gas-phase conversion of SiH(CH3)3 to SiHCl(CH3)2 via protonolysis by HCl with release of CH4 / ωB97X-D3(BJ) / reaction entropy change ΔS at 298 K and a pressure of 1 bar: 3.8 J/(mol K) / ZPE contribution to the enthalpy of reaction: 8.0 kJ mol⁻¹
gas-phase ligand exchange Mo(N(CH3)2)4 + Al(CH3)2Cl → Mo(N(CH3)2)3Cl + Al(N(CH3)2)(CH3)2 / ωB97X-D3(BJ) / reaction entropy change ΔS at 298 K and a pressure of 1 bar: 9.6 J/(mol K) / ZPE contribution to the enthalpy of reaction: 3.1 kJ mol⁻¹
gas-phase conversion of TiF4 to TiClF3 via protonolysis by HCl with release of HF / ωB97X-D3(BJ) / reaction entropy change ΔS at 298 K and a pressure of 1 bar: 9.4 J/(mol K) / ZPE contribution to the enthalpy of reaction: 4.3 kJ mol⁻¹
gas-phase reaction MoCl5 + Si(NH2)(OSiH3)3 → Mo(NHSi(OSiH3)3)Cl4 + HCl, second reactant: a molecular model of an amino group on oxide; surface modeled: silicon oxynitride / ωB97X-D3(BJ) / reaction entropy change ΔS at 298 K and a pressure of 1 bar: -67.4 J/(mol K) / ZPE contribution to the enthalpy of reaction: -7.7 kJ mol⁻¹
gas-phase protolysis WH2Cp2 + N2H4 → WH(NH2NH)Cp2 + H2 / ωB97X-D3(BJ) / reaction entropy change ΔS at 298 K and a pressure of 1 bar: -38.0 J/(mol K) / ZPE contribution to the enthalpy of reaction: -20.4 kJ mol⁻¹
the gas-phase protolysis SiCl(CH3)3 + HCl → SiCl2(CH3)2 + CH4 / ωB97X-D3(BJ) / reaction entropy change ΔS at 298 K and a pressure of 1 bar: -3.2 J/(mol K) / ZPE contribution to the enthalpy of reaction: 7.8 kJ mol⁻¹
gas-phase reaction MoO2Br2 + SiH(NH2)3 → MoH(O)(OSi(NH2)3)Br2, second reactant: a molecular model of a hydride on nitride; surface modeled: silicon nitride / ωB97X-D3(BJ) (remark: the new group bends back onto the metal, which a surface may not allow) / reaction entropy change ΔS at 298 K and a pressure of 1 bar: -186.2 J/(mol K) / ZPE contribution to the enthalpy of reaction: 7.8 kJ mol⁻¹
gas-phase reaction HfCpCl3 + SiF(OSiH3)3 → HfCl3F + Si(OSiH3)3(cyclo[CHCHCHCHCH]), second reactant: a molecular model of a fluoride; surface modeled: silica / ωB97X-D3(BJ) / reaction entropy change ΔS at 298 K and a pressure of 1 bar: -3.1 J/(mol K) / ZPE contribution to the enthalpy of reaction: -4.2 kJ mol⁻¹
Ir(CH2CHCH2)(CO)2 + Si2H6 → Ir(CH2CHCH2)(SiH3)2(CO)2 (gas phase, oxidative addition) / ωB97X-D3(BJ) / reaction entropy change ΔS at 298 K and a pressure of 1 bar: -175.0 J/(mol K) / ZPE contribution to the enthalpy of reaction: 11.3 kJ mol⁻¹
gas-phase ligand exchange Ir(C2H4)2Cp + AlCl3 → Ir(C2H4)2Cl + AlCpCl2 / ωB97X-D3(BJ) / reaction entropy change ΔS at 298 K and a pressure of 1 bar: 31.7 J/(mol K) / ZPE contribution to the enthalpy of reaction: -2.1 kJ mol⁻¹
gas-phase formation of W(CH3)F5 and Al(CH3)2F from WF6 and Al(CH3)3 via ligand exchange / ωB97X-D3(BJ) / reaction entropy change ΔS at 298 K and a pressure of 1 bar: 33.6 J/(mol K) / ZPE contribution to the enthalpy of reaction: 2.6 kJ mol⁻¹
gas-phase ligand exchange Ni(CH2CHCH2)Cp + SiH3N(CH3)2 → Ni(N(CH3)2)Cp + SiH3CH2CHCH2 / ωB97X-D3(BJ) / reaction entropy change ΔS at 298 K and a pressure of 1 bar: 38.4 J/(mol K) / ZPE contribution to the enthalpy of reaction: -5.6 kJ mol⁻¹
gas-phase formation of In(CH3)F2 and Al(CH3)2F from InF3 and Al(CH3)3 via ligand exchange / ωB97X-D3(BJ) / reaction entropy change ΔS at 298 K and a pressure of 1 bar: 19.4 J/(mol K) / ZPE contribution to the enthalpy of reaction: 3.9 kJ mol⁻¹
gas-phase formation of NiHCl and AlH2Cl from NiCl2 and AlH3 via ligand exchange / ωB97X-D3(BJ) / reaction entropy change ΔS at 298 K and a pressure of 1 bar: 29.7 J/(mol K) / ZPE contribution to the enthalpy of reaction: -0.6 kJ mol⁻¹
the gas-phase reaction HN(CH3)2 + SiH(OSiH3)3 → H2 + Si(OSiH3)3(N(CH3)2), second reactant: a molecular model of a hydride; surface modeled: silica / ωB97X-D3(BJ) / reaction entropy change ΔS at 298 K and a pressure of 1 bar: -40.5 J/(mol K) / ZPE contribution to the enthalpy of reaction: -21.9 kJ mol⁻¹
gas-phase reaction of NbF5 with CH3CH(CH3)OH to form Nb(CH3CH(CH3)O)F4 by proton transfer and HF elimination / ωB97X-D3(BJ) / reaction entropy change ΔS at 298 K and a pressure of 1 bar: -23.4 J/(mol K) / ZPE contribution to the enthalpy of reaction: -6.7 kJ mol⁻¹
gas-phase insertion Pt(CH3)2(cod) + SiCl2 → Pt(SiCl2CH3)(CH3)(cod), cod: 1,5-cyclooctadiene / ωB97X-D3(BJ) / reaction entropy change ΔS at 298 K and a pressure of 1 bar: -174.6 J/(mol K) / ZPE contribution to the enthalpy of reaction: 6.9 kJ mol⁻¹
the gas-phase abstraction BCl3 + CH3 → BCl2 + CH3Cl / ωB97X-D3(BJ) / reaction entropy change ΔS at 298 K and a pressure of 1 bar: 19.5 J/(mol K) / ZPE contribution to the enthalpy of reaction: 13.4 kJ mol⁻¹
gas-phase reaction Ru(C2H5)Cp(CO)2 + C6H5OH → Ru(OC6H5)(C2H5)(CO)2 + CpH, second reactant: a molecular model of a phenolic hydroxyl; surface modeled: an oxidised carbon mask, or a resist / ωB97X-D3(BJ) (remark: the new group bends back onto the metal, which a surface may not allow) / reaction entropy change ΔS at 298 K and a pressure of 1 bar: -3.7 J/(mol K) / ZPE contribution to the enthalpy of reaction: -5.7 kJ mol⁻¹
the gas-phase ligand exchange MoOCl4 + Al(CH3)3 → MoO(CH3)Cl3 + Al(CH3)2Cl / ωB97X-D3(BJ) / reaction entropy change ΔS at 298 K and a pressure of 1 bar: 12.6 J/(mol K) / ZPE contribution to the enthalpy of reaction: 5.7 kJ mol⁻¹
gas-phase reaction Ru(tmm)(CO)2 + Si(NH2)(OSiH3)3 → RuH(NHSi(OSiH3)3)(tmm)(CO)2, second reactant: a molecular model of an amino group on oxide; surface modeled: silicon oxynitride; tmm: trimethylenemethane / ωB97X-D3(BJ) (remark: the pair has a much lower bound form, so the molecule may stay on the site instead; a species has a lower, rearranged form; a species is a high-lying triplet, not what would really form) / reaction entropy change ΔS at 298 K and a pressure of 1 bar: -191.3 J/(mol K) / ZPE contribution to the enthalpy of reaction: -11.6 kJ mol⁻¹
bimolecular gas-phase insertion step SiCl2 + Al(CH3)2Cl → Al(SiCl2CH3)(CH3)Cl / ωB97X-D3(BJ) / reaction entropy change ΔS at 298 K and a pressure of 1 bar: -154.9 J/(mol K) / ZPE contribution to the enthalpy of reaction: 9.0 kJ mol⁻¹
gas-phase reaction Si(OCH3)3(CH2CH2CH3) + SiH(OSiH3)3 → Si(OCH3)2(CH2CH2CH3)(Si(OSiH3)3) + CH3OH, second reactant: a molecular model of a hydride; surface modeled: silica / ωB97X-D3(BJ) / reaction entropy change ΔS at 298 K and a pressure of 1 bar: -12.1 J/(mol K) / ZPE contribution to the enthalpy of reaction: 1.6 kJ mol⁻¹
bimolecular gas-phase insertion step SiF2 + PtCl2(CO)2 → Pt(SiClF2)Cl(CO)2 / ωB97X-D3(BJ) / reaction entropy change ΔS at 298 K and a pressure of 1 bar: -159.8 J/(mol K) / ZPE contribution to the enthalpy of reaction: 7.0 kJ mol⁻¹